Relaxed structures from a DFT study of N on P's site at the P core of the 90° Shockley partial in InP (F-43m)

They can include metastable forms and reference structures, such as a clean host or a free molecule. Learned potentials proposed many of the starting structures, and made any amorphous part.

The defect in the dipole's cell (In288NP287, charge -2), relaxed in r2SCAN:
576
Lattice="20.4103 -20.5032 0.021 22.9027 20.5032 -0.0398 0 0 16.707" pbc="T T T"
P 21.212 -17.523 0.023
In 23.608 -16.659 0.019
P 16.271 -14.103 0.027
In 18.687 -13.246 0.018
P 11.416 -10.678 0.033
P 18.672 -10.681 0.01
In 13.84 -9.808 0.007
In 8.95 -6.371 0.024
P 37.658 -3.911 0.036
P 8.85 -3.814 0.023
In 3.956 -2.981 0.019
P 39.673 -0.454 -0.012
In 1.096 0.422 0.021
In 8.184 0.406 0.04
P 36.86 2.93 0.032
In 39.263 3.832 0
P 31.888 6.339 0.043
P 24.602 6.417 -0.014
P 17.438 6.451 -0.007
In 34.308 7.234 0.007
In 19.831 7.286 -0.015
In 27.028 7.256 -0.005
P 19.838 9.835 -0.005
P 27.054 9.821 -0.004
In 15.03 10.665 0.017
In 22.232 10.696 -0.012
In 29.476 10.674 0.013
P 29.44 13.24 -0.006
P 22.176 13.252 -0.01
In 17.37 14.058 0
In 24.579 14.104 -0.013
P 24.449 16.66 -0.023
In 19.599 17.498 -0.007
P 3.526 -0.442 0.079
In 31.895 3.748 0.089
P 14.986 13.206 0.061
In 33.162 -2.459 0.199
In 14.548 0.595 0.191
N 34.272 -0.53 1.546
In 12.057 0.597 1.459
P 12.755 -3.72 1.93
P 35.888 -0.587 1.933
In 12.672 -6.301 2.034
P 27.267 -3.851 2.049
In 29.686 -3.037 2.022
P 30.268 -0.507 1.954
P 22.979 -0.426 2.041
In 25.439 0.434 1.96
P 11.425 3.04 2.01
P 25.721 2.988 2.046
In 6.753 3.9 2.035
In 13.787 3.947 2.039
In 9.067 7.295 2.022
P 17.614 -17.513 2.118
In 20.019 -16.655 2.113
P 19.91 -14.096 2.103
P 27.085 -14.056 2.065
In 15.029 -13.266 2.117
In 22.315 -13.242 2.095
P 15.039 -10.683 2.104
P 22.289 -10.682 2.087
P 29.455 -10.668 2.063
In 31.864 -9.862 2.068
In 10.215 -9.771 2.125
In 17.464 -9.823 2.1
In 24.689 -9.815 2.081
P 17.522 -7.254 2.1
P 24.734 -7.26 2.074
P 31.851 -7.329 2.061
P 10.231 -7.18 2.111
In 19.95 -6.401 2.087
In 27.139 -6.407 2.061
In 34.197 -6.374 2.144
P 5.219 -3.818 2.118
P 20.111 -3.84 2.088
In 22.542 -2.965 2.064
In 7.642 -2.916 2.149
In 15.283 -2.928 2.055
P 15.91 -0.441 2.111
In 4.777 0.43 2.143
In 18.284 0.428 2.095
In 40.831 0.433 2.073
P 4.39 2.978 2.081
P 18.508 2.986 2.071
In 35.556 3.723 2.119
In 28.185 3.807 2.052
In 20.903 3.855 2.069
P 35.514 6.327 2.091
P 21.005 6.412 2.074
P 28.249 6.381 2.075
P 13.839 6.48 2.07
In 30.688 7.22 2.135
In 16.241 7.281 2.08
In 23.407 7.28 2.075
P 16.236 9.825 2.096
P 23.435 9.839 2.079
P 30.708 9.809 2.102
In 18.63 10.672 2.084
In 25.846 10.695 2.082
P 18.575 13.217 2.09
P 25.808 13.257 2.079
In 20.957 14.09 2.081
In 28.225 14.124 2.085
P 20.827 16.642 2.072
In 23.211 17.509 2.065
P 22.836 20.056 2.067
P 34.067 -3.832 2.222
In 36.478 -3.075 2.152
P 33.067 2.883 2.236
P 7.234 -0.377 2.258
In 32.665 0.339 2.599
P 12.319 -0.417 3.853
In 28.948 0.4 3.945
In 37.11 0.409 4.006
P 30.658 -4.052 4.135
P 23.71 -3.841 4.148
In 26.125 -2.978 4.129
In 11.645 -2.884 4.09
P 26.525 -0.437 4.088
P 39.6 -0.436 4.12
P 14.923 2.975 4.112
P 22.092 2.989 4.15
P 7.874 3.106 4.146
In 10.265 3.943 4.109
In 24.514 3.854 4.134
P 10.257 6.485 4.112
P 21.223 -17.52 4.2
In 23.621 -16.662 4.194
P 16.281 -14.1 4.198
P 23.506 -14.106 4.183
In 18.697 -13.245 4.19
In 25.9 -13.248 4.17
P 11.421 -10.678 4.208
P 18.681 -10.683 4.183
P 25.857 -10.696 4.167
In 28.255 -9.861 4.156
In 13.834 -9.769 4.182
In 21.095 -9.827 4.175
P 21.149 -7.268 4.169
P 28.257 -7.323 4.156
P 13.862 -7.181 4.157
In 30.671 -6.568 4.158
In 16.313 -6.364 4.183
In 23.558 -6.396 4.158
In 9.029 -6.239 4.202
P 37.694 -3.918 4.216
P 16.436 -3.8 4.186
P 9.065 -3.631 4.207
In 3.932 -2.993 4.198
In 18.907 -2.962 4.167
P 3.535 -0.448 4.188
P 19.371 -0.43 4.221
In 1.125 0.429 4.173
In 14.717 0.402 4.187
In 21.806 0.436 4.151
P 29.377 2.938 4.162
P 36.858 2.975 4.197
In 17.311 3.838 4.151
In 39.279 3.837 4.162
P 31.888 6.332 4.246
P 17.405 6.397 4.165
P 24.618 6.418 4.154
In 34.312 7.234 4.18
In 12.653 7.303 4.156
In 19.802 7.253 4.162
In 27.041 7.274 4.157
P 12.636 9.84 4.154
P 19.823 9.807 4.169
P 27.08 9.846 4.165
In 15.032 10.673 4.174
In 22.218 10.678 4.168
In 29.504 10.727 4.179
P 14.988 13.216 4.189
P 22.168 13.234 4.168
P 29.508 13.311 4.167
In 17.38 14.045 4.188
In 24.569 14.092 4.166
P 24.432 16.647 4.157
In 19.622 17.527 4.151
In 31.876 3.736 4.316
In 32.961 -3.101 4.409
In 8.354 0.587 4.388
P 32.293 -0.636 5.128
In 10.843 0.589 5.652
P 30.203 -0.631 5.92
P 29.449 -10.678 6.249
In 27.118 -6.443 6.246
P 27.204 -3.892 6.238
P 20.114 -3.846 6.243
In 29.605 -3.121 6.208
In 22.542 -2.975 6.235
P 36.172 -0.486 6.186
P 22.972 -0.437 6.232
In 40.832 0.43 6.193
In 25.388 0.454 6.189
P 11.431 3.038 6.172
P 18.485 2.982 6.244
P 25.699 3.003 6.231
In 20.894 3.84 6.234
In 28.145 3.845 6.218
In 13.821 3.862 6.214
P 13.833 6.419 6.225
P 21 6.401 6.248
In 9.065 7.28 6.214
In 16.223 7.268 6.249
In 23.406 7.265 6.243
P 20.827 16.65 6.243
In 23.214 17.518 6.247
P 22.863 20.07 6.229
P 17.601 -17.517 6.294
In 20.013 -16.664 6.289
P 19.903 -14.103 6.283
P 27.08 -14.066 6.273
In 22.31 -13.251 6.274
In 15.069 -13.226 6.284
P 15.053 -10.655 6.267
P 22.279 -10.691 6.267
In 31.853 -9.866 6.272
In 10.217 -9.769 6.293
In 17.479 -9.815 6.269
In 24.679 -9.827 6.253
P 17.533 -7.253 6.257
P 24.713 -7.273 6.252
P 31.846 -7.331 6.274
P 10.23 -7.179 6.288
In 34.24 -6.512 6.333
In 19.958 -6.402 6.255
In 12.671 -6.3 6.27
P 5.198 -3.849 6.277
P 12.743 -3.714 6.272
In 36.511 -3.036 6.284
In 7.609 -2.923 6.274
In 15.251 -2.911 6.297
P 6.987 -0.435 6.323
In 4.615 0.421 6.314
In 18.127 0.435 6.295
P 4.377 2.981 6.27
In 35.646 3.843 6.304
In 6.751 3.886 6.262
P 28.237 6.41 6.253
P 35.555 6.409 6.278
In 30.672 7.257 6.302
P 16.225 9.818 6.261
P 23.431 9.826 6.254
P 30.702 9.836 6.275
In 18.627 10.649 6.259
In 25.844 10.679 6.254
P 18.584 13.195 6.265
P 25.799 13.24 6.252
In 20.961 14.094 6.254
In 28.215 14.099 6.251
P 34.191 -3.977 6.435
P 15.664 -0.374 6.41
P 33.23 2.927 6.435
In 33.872 0.441 6.822
P 10.573 -0.436 8.031
In 29.114 0.431 8.122
P 26.625 -0.43 8.225
In 37.356 0.396 8.238
In 25.891 -13.202 8.347
P 25.871 -10.654 8.344
In 28.277 -9.818 8.335
P 28.304 -7.266 8.338
P 13.894 -7.231 8.334
In 23.549 -6.399 8.341
P 30.783 -3.87 8.337
P 16.488 -3.842 8.341
P 23.696 -3.839 8.331
In 18.935 -2.985 8.338
In 26.107 -2.959 8.315
In 11.269 -2.905 8.265
P 19.372 -0.45 8.329
P 39.749 -0.454 8.325
In 21.781 0.439 8.302
P 7.931 2.98 8.327
P 22.077 2.989 8.327
P 29.394 2.975 8.29
P 15.002 3.109 8.327
In 10.291 3.893 8.273
In 17.376 3.911 8.335
In 24.498 3.859 8.321
P 10.252 6.44 8.294
P 24.602 6.417 8.337
P 17.434 6.456 8.34
In 12.654 7.252 8.314
In 19.831 7.282 8.34
In 27.027 7.259 8.346
P 12.646 9.791 8.322
P 27.053 9.822 8.349
In 22.232 10.693 8.343
P 22.176 13.249 8.345
P 29.44 13.239 8.35
In 17.384 14.031 8.349
In 24.58 14.101 8.342
P 24.449 16.657 8.335
In 19.63 17.492 8.343
P 21.212 -17.523 8.383
In 23.608 -16.661 8.376
P 16.276 -14.095 8.38
P 23.507 -14.1 8.364
In 18.694 -13.243 8.373
P 11.415 -10.668 8.39
P 18.673 -10.679 8.364
In 13.841 -9.803 8.363
In 21.088 -9.825 8.355
P 21.137 -7.264 8.35
In 8.949 -6.37 8.381
In 16.335 -6.396 8.35
In 30.708 -6.431 8.354
P 37.686 -3.928 8.366
P 8.85 -3.814 8.378
In 3.957 -2.983 8.376
P 3.531 -0.444 8.44
In 1.104 0.424 8.392
In 8.182 0.404 8.395
P 36.875 2.935 8.383
In 39.285 3.844 8.356
P 31.882 6.36 8.394
In 34.307 7.247 8.368
P 19.836 9.831 8.351
In 15.039 10.634 8.365
In 29.476 10.673 8.371
P 14.999 13.176 8.412
In 14.551 0.595 8.545
In 31.876 3.778 8.459
In 33.192 -3.1 8.6
P 33.936 -0.637 9.235
In 12.06 0.595 9.814
P 35.979 -0.631 10.151
P 12.755 -3.722 10.285
P 30.006 -0.498 10.281
In 25.382 0.444 10.313
P 27.08 -14.064 10.419
P 22.281 -10.688 10.442
P 29.446 -10.684 10.419
In 31.857 -9.899 10.426
In 24.682 -9.823 10.437
P 31.842 -7.368 10.425
P 24.719 -7.269 10.428
In 19.942 -6.407 10.441
In 27.122 -6.422 10.422
In 12.672 -6.303 10.391
P 27.227 -3.866 10.401
P 20.098 -3.846 10.44
In 22.525 -2.971 10.416
In 29.629 -3.041 10.425
In 15.284 -2.929 10.41
P 22.941 -0.43 10.392
In 18.29 0.427 10.45
P 4.388 2.974 10.437
P 11.426 3.038 10.364
P 18.508 2.987 10.423
P 25.712 2.991 10.399
In 28.175 3.815 10.409
In 6.751 3.893 10.39
In 13.787 3.945 10.393
In 20.905 3.851 10.424
P 35.5 6.304 10.444
P 21.005 6.409 10.43
P 28.244 6.386 10.43
P 13.839 6.477 10.424
In 9.063 7.28 10.377
In 16.242 7.274 10.435
In 23.408 7.275 10.43
P 23.434 9.836 10.435
In 18.629 10.667 10.442
In 25.846 10.692 10.438
P 25.807 13.255 10.435
In 20.959 14.088 10.438
In 28.224 14.122 10.441
P 20.827 16.642 10.436
In 23.212 17.508 10.424
P 22.825 20.055 10.432
P 17.61 -17.513 10.481
In 20.019 -16.657 10.473
P 19.904 -14.1 10.461
In 15.018 -13.28 10.47
In 22.31 -13.246 10.451
P 15.031 -10.695 10.458
In 10.214 -9.773 10.486
In 17.457 -9.831 10.454
P 17.515 -7.262 10.453
P 10.23 -7.183 10.467
P 5.219 -3.82 10.476
In 36.502 -3.146 10.472
In 7.642 -2.917 10.505
P 15.915 -0.441 10.466
In 4.777 0.427 10.504
In 40.819 0.437 10.452
In 35.529 3.695 10.464
In 30.686 7.212 10.502
P 16.236 9.818 10.457
P 30.707 9.803 10.461
P 18.575 13.216 10.451
In 34.225 -6.541 10.554
P 7.234 -0.378 10.615
P 33.017 2.88 10.597
P 34.154 -4.015 10.729
In 32.314 0.4 10.915
P 12.323 -0.419 12.207
In 28.814 0.418 12.335
In 11.646 -2.885 12.444
In 23.62 -16.665 12.55
P 23.501 -14.11 12.539
In 18.679 -13.261 12.547
In 25.896 -13.254 12.525
P 18.669 -10.697 12.537
P 25.851 -10.703 12.522
In 28.249 -9.871 12.512
In 13.827 -9.783 12.539
In 21.083 -9.838 12.531
P 21.136 -7.278 12.523
P 28.245 -7.335 12.51
P 13.859 -7.193 12.512
In 30.66 -6.589 12.519
In 16.309 -6.371 12.539
In 23.543 -6.406 12.514
P 30.644 -4.078 12.489
P 23.684 -3.851 12.502
P 16.434 -3.805 12.541
In 18.904 -2.966 12.525
In 26.094 -2.99 12.488
P 3.525 -0.45 12.547
P 26.429 -0.443 12.451
P 39.517 -0.443 12.463
In 1.112 0.425 12.539
In 14.722 0.401 12.542
In 21.808 0.432 12.523
In 36.995 0.387 12.468
P 29.353 2.933 12.519
P 36.815 2.945 12.548
P 14.924 2.974 12.466
P 22.092 2.985 12.507
P 7.875 3.103 12.5
In 17.313 3.836 12.506
In 24.514 3.848 12.497
In 39.25 3.814 12.521
In 10.266 3.939 12.464
P 17.405 6.395 12.523
P 24.618 6.413 12.512
P 10.255 6.48 12.467
In 34.299 7.204 12.546
In 12.652 7.294 12.513
In 19.802 7.252 12.517
In 27.041 7.269 12.52
P 12.638 9.829 12.515
P 19.822 9.808 12.526
P 27.08 9.842 12.521
In 22.218 10.678 12.523
In 29.503 10.723 12.536
P 22.166 13.234 12.526
P 29.508 13.308 12.522
In 17.376 14.055 12.544
In 24.568 14.092 12.521
P 24.429 16.647 12.517
In 19.613 17.526 12.514
P 21.221 -17.524 12.558
P 16.26 -14.122 12.554
P 11.416 -10.701 12.563
In 9.029 -6.241 12.557
P 37.682 -3.9 12.582
P 9.066 -3.633 12.562
In 3.929 -2.993 12.554
P 19.372 -0.434 12.58
P 31.879 6.296 12.611
In 15.042 10.638 12.557
P 15.007 13.171 12.614
In 8.358 0.585 12.742
In 31.872 3.688 12.744
In 32.935 -3.111 12.817
P 32.232 -0.62 13.312
In 10.846 0.588 14.005
P 30.177 -0.664 14.192
P 11.432 3.037 14.528
P 17.585 -17.526 14.647
In 20 -16.673 14.641
P 19.894 -14.111 14.636
P 27.081 -14.066 14.627
In 15.034 -13.267 14.643
In 22.302 -13.257 14.628
P 15.039 -10.686 14.621
P 22.274 -10.697 14.621
P 29.451 -10.677 14.603
In 31.855 -9.857 14.628
In 10.216 -9.777 14.646
In 17.464 -9.832 14.624
In 24.674 -9.831 14.608
P 17.526 -7.267 14.611
P 24.706 -7.279 14.605
P 31.845 -7.326 14.631
P 10.23 -7.186 14.641
In 19.952 -6.409 14.611
In 27.111 -6.448 14.603
In 12.67 -6.304 14.623
P 20.111 -3.852 14.601
P 27.19 -3.899 14.583
P 5.199 -3.849 14.63
P 12.743 -3.718 14.626
In 29.599 -3.153 14.584
In 22.54 -2.979 14.601
In 7.609 -2.923 14.627
P 36.011 -0.509 14.615
P 22.978 -0.442 14.607
In 25.399 0.446 14.6
In 40.76 0.415 14.562
P 4.38 2.981 14.623
P 18.485 2.98 14.599
P 25.698 2.996 14.597
In 20.895 3.839 14.591
In 28.146 3.832 14.594
In 6.753 3.887 14.615
In 13.822 3.862 14.57
P 35.525 6.33 14.63
P 13.834 6.417 14.583
P 21 6.4 14.602
P 28.238 6.4 14.614
In 9.066 7.283 14.568
In 16.226 7.259 14.613
In 23.405 7.264 14.598
P 16.233 9.806 14.641
P 23.431 9.825 14.607
P 30.702 9.825 14.63
In 18.625 10.66 14.615
In 25.844 10.678 14.608
P 18.578 13.208 14.625
P 25.799 13.238 14.605
In 20.955 14.099 14.61
In 28.214 14.1 14.604
P 20.816 16.656 14.605
In 23.202 17.523 14.602
P 22.816 20.071 14.579
In 34.217 -6.438 14.709
In 36.462 -3.035 14.655
In 15.251 -2.913 14.652
P 6.989 -0.435 14.676
In 4.618 0.422 14.665
In 18.129 0.433 14.653
In 35.545 3.734 14.682
In 30.675 7.244 14.664
P 15.666 -0.376 14.766
P 33.171 2.719 14.828
P 34.127 -3.914 14.881
In 33.566 0.058 15.441
P 10.573 -0.437 16.383
In 29.271 0.392 16.494
In 11.269 -2.905 16.617
P 26.721 -0.437 16.597
In 10.293 3.898 16.627
P 10.254 6.444 16.649
P 23.51 -14.098 16.715
In 25.894 -13.197 16.699
P 25.878 -10.648 16.696
In 21.087 -9.825 16.709
In 28.284 -9.801 16.687
P 21.141 -7.263 16.705
P 13.895 -7.235 16.686
P 28.321 -7.25 16.686
In 16.335 -6.398 16.704
In 23.554 -6.396 16.697
In 30.722 -6.367 16.7
P 16.49 -3.843 16.696
P 23.714 -3.836 16.689
P 30.875 -3.822 16.662
In 18.938 -2.986 16.696
In 26.131 -2.956 16.675
P 19.376 -0.451 16.689
In 21.786 0.437 16.671
In 37.233 0.363 16.671
P 7.933 2.982 16.681
P 22.077 2.988 16.684
P 29.41 2.954 16.653
P 15.002 3.108 16.682
In 17.377 3.908 16.692
In 24.498 3.859 16.682
In 12.655 7.261 16.669
P 12.645 9.8 16.678
